Calculated properties

Within r2SCAN meta-GGA, Zr₆RhGa (space group R3̄) is found to have a shortest Zr–Zr distance of 2.71 Å, a minimum zirconium–rhodium bond distance d_min of 2.86 Å and a minimum zirconium–gallium bond distance d_min of 3.03 Å.

Within r2SCAN+rVV10, CsAu2AsS4 (space group I222) is found to have a minimum arsenic–sulfur bond distance d_min of 2.21 Å, a minimum gold–sulfur bond distance d_min of 2.31 Å and a minimum cesium–sulfur bond distance d_min of 3.59 Å.

Within r2SCAN+rVV10, ordered Y₂Te₀.₅Se₂.₅ (space group C2/m) is found to have a minimum yttrium–selenium bond distance d_min of 2.74 Å and a minimum yttrium–tellurium bond distance d_min of 3.09 Å.

Na₂Mn₂(C₂O₄)₃·2H₂O (space group P2₁/c) was studied in r2SCAN+U+rVV10, where its minimum hydrogen–oxygen bond distance d_min equals 0.98 Å, its minimum carbon–oxygen bond distance d_min equals 1.25 Å, its minimum manganese–oxygen bond distance d_min equals 2.14 Å and its minimum sodium–oxygen bond distance d_min equals 2.30 Å.

Within r2SCAN meta-GGA, RbOsO₃ (space group P6₃/mmc) is found to have a minimum osmium–oxygen bond distance d_min of 1.97 Å and a minimum rubidium–oxygen bond distance d_min of 3.07 Å.

Ba2CaPt7Al2 (space group R-3m) was studied in r2SCAN meta-GGA, where its minimum platinum–aluminum bond distance d_min equals 2.48 Å, its shortest Pt–Pt distance equals 2.78 Å, its minimum calcium–aluminum bond distance d_min equals 3.25 Å and its minimum barium–platinum bond distance d_min equals 3.31 Å.

RbCd4As3 (space group R-3m) was studied in r2SCAN+rVV10, where its minimum cadmium–arsenic bond distance d_min equals 2.65 Å and its minimum rubidium–arsenic bond distance d_min equals 3.50 Å.

Pd₅TlSb (space group P4/mmm) was studied in r2SCAN meta-GGA, where its minimum palladium–antimony bond distance d_min equals 2.64 Å, its shortest Pd–Pd distance equals 2.87 Å and its minimum palladium–thallium bond distance d_min equals 2.87 Å.

Within r2SCAN meta-GGA, La₃MnSi₂ (space group Pnma) is found to have a minimum manganese–silicon bond distance d_min of 2.55 Å, a minimum lanthanum–manganese bond distance d_min of 3.10 Å and a minimum lanthanum–silicon bond distance d_min of 3.12 Å.

Cs2MgCdBi2 (space group P-4m2) was studied in r2SCAN+rVV10, where its minimum cadmium–bismuth bond distance d_min equals 3.02 Å, its minimum magnesium–bismuth bond distance d_min equals 3.02 Å and its minimum cesium–bismuth bond distance d_min equals 3.83 Å.

Within r2SCAN+U, Na3NiSiO4(CO3) (space group P21/m) is found to have a minimum carbon–oxygen bond distance d_min of 1.27 Å, a minimum silicon–oxygen bond distance d_min of 1.59 Å, a minimum nickel–oxygen bond distance d_min of 1.86 Å and a minimum sodium–oxygen bond distance d_min of 2.19 Å.

Tl₅CrBr₈ (space group Cmmm) was studied in r2SCAN+U+rVV10, where its minimum chromium–bromine bond distance d_min equals 2.54 Å and its minimum thallium–bromine bond distance d_min equals 3.22 Å.

Within r2SCAN meta-GGA, Sr2CaAu (space group Cmcm) is found to have a minimum calcium–gold bond distance d_min of 3.00 Å and a minimum strontium–gold bond distance d_min of 3.28 Å.

La₂Ni₃ZnP₄ (space group P4̄m2) was studied in r2SCAN meta-GGA, where its minimum nickel–phosphorus bond distance d_min equals 2.29 Å, its minimum zinc–phosphorus bond distance d_min equals 2.44 Å and its minimum lanthanum–phosphorus bond distance d_min equals 3.06 Å.

orthorhombic BiSbSe₃ (space group Pnma) was studied in r2SCAN+rVV10, where its minimum antimony–selenium bond distance d_min equals 2.60 Å and its minimum bismuth–selenium bond distance d_min equals 2.78 Å.

Within r2SCAN meta-GGA, BaAg₂Ga₆ (space group Immm) is found to have a shortest Ga–Ga distance of 2.49 Å, a minimum silver–gallium bond distance d_min of 2.61 Å and a minimum barium–gallium bond distance d_min of 3.34 Å.

La2MnRh3As4 (space group P-4m2) was studied in r2SCAN meta-GGA, where its minimum rhodium–arsenic bond distance d_min equals 2.45 Å, its minimum manganese–arsenic bond distance d_min equals 2.58 Å and its minimum lanthanum–arsenic bond distance d_min equals 3.25 Å.

TlPb₂AcBr₈ (space group P2/m) was studied in r2SCAN+rVV10, where its minimum lead–bromine bond distance d_min equals 2.95 Å, its minimum actinium–bromine bond distance d_min equals 3.02 Å and its minimum thallium–bromine bond distance d_min equals 3.23 Å.

Pd₃Pt₃Ge₂ (space group Pmmm) was studied in r2SCAN meta-GGA, where its minimum platinum–germanium bond distance d_min equals 2.74 Å, its shortest Pd–Pd distance equals 2.75 Å and its minimum palladium–platinum bond distance d_min equals 2.76 Å.

Within r2SCAN meta-GGA, CaAgZnIn (space group F4̄3m) is found to have a minimum calcium–silver bond distance d_min of 3.00 Å and a minimum zinc–indium bond distance d_min of 3.00 Å.

Tl₂FeVF₆ (space group I4/mmm) was studied in r2SCAN+U, where its minimum iron–fluorine bond distance d_min equals 2.01 Å, its minimum vanadium–fluorine bond distance d_min equals 2.10 Å and its minimum thallium–fluorine bond distance d_min equals 2.95 Å.

EuGaTeO₆ (space group P312) was studied in r2SCAN meta-GGA, where its minimum tellurium–oxygen bond distance d_min equals 1.93 Å, its minimum gallium–oxygen bond distance d_min equals 1.98 Å and its minimum europium–oxygen bond distance d_min equals 2.36 Å.

La₃BeAlS₇ (space group P6₃) was studied in r2SCAN meta-GGA, where its minimum beryllium–sulfur bond distance d_min equals 2.10 Å, its minimum aluminum–sulfur bond distance d_min equals 2.41 Å and its minimum lanthanum–sulfur bond distance d_min equals 2.79 Å.

Within r2SCAN+rVV10, Tl4Sn5S12 (space group P-1) is found to have a minimum tin–sulfur bond distance d_min of 2.38 Å and a minimum thallium–sulfur bond distance d_min of 3.00 Å.

Within r2SCAN+rVV10, C₁₈H₁₅N₃O₄ (space group P1̄) is found to have a minimum carbon–hydrogen bond distance d_min of 1.08 Å, a minimum carbon–oxygen bond distance d_min of 1.21 Å, a shortest N–N distance of 1.29 Å, a minimum carbon–nitrogen bond distance d_min of 1.36 Å and a shortest C–C distance of 1.38 Å.

Cu₄CoGe₂S₇ (space group C2) was studied in r2SCAN meta-GGA, where its minimum germanium–sulfur bond distance d_min equals 2.22 Å, its minimum copper–sulfur bond distance d_min equals 2.27 Å and its minimum cobalt–sulfur bond distance d_min equals 2.28 Å.

Within r2SCAN+U, CaV(CO₃)₂ (space group R3̄) is found to have a minimum carbon–oxygen bond distance d_min of 1.29 Å, a minimum vanadium–oxygen bond distance d_min of 2.15 Å and a minimum calcium–oxygen bond distance d_min of 2.37 Å.

Ca2Zn3InGa4 (space group P-4m2) was studied in r2SCAN meta-GGA, where its minimum zinc–gallium bond distance d_min equals 2.44 Å, its minimum indium–gallium bond distance d_min equals 2.69 Å and its minimum calcium–zinc bond distance d_min equals 3.19 Å.

ScZrCu₃ (space group C2/m) was studied in r2SCAN meta-GGA, where its shortest Cu–Cu distance equals 2.33 Å, its minimum zirconium–copper bond distance d_min equals 2.63 Å and its minimum scandium–copper bond distance d_min equals 2.66 Å.

Cs₂NaAu₃F₁₂ (space group R3̄) was studied in r2SCAN meta-GGA, where its minimum gold–fluorine bond distance d_min equals 1.93 Å, its minimum sodium–fluorine bond distance d_min equals 2.28 Å and its minimum cesium–fluorine bond distance d_min equals 3.06 Å.

Within r2SCAN+U, PbNiMo₂O₈ (space group P3̄m1) is found to have a minimum molybdenum–oxygen bond distance d_min of 1.74 Å, a minimum nickel–oxygen bond distance d_min of 2.04 Å and a minimum lead–oxygen bond distance d_min of 2.61 Å.

SrRh₂SiAs (space group I4mm) was studied in r2SCAN meta-GGA, where its minimum rhodium–silicon bond distance d_min equals 2.36 Å, its minimum rhodium–arsenic bond distance d_min equals 2.49 Å and its minimum strontium–arsenic bond distance d_min equals 3.22 Å.